Simulation summary

crystal, symmetry, functional, cell volume per atom [Å^3/atom]
KBa11Mn23BP24, Cm, HSEsol, 21.1
ZrAl2, P6/mmm, r²SCAN, 17.9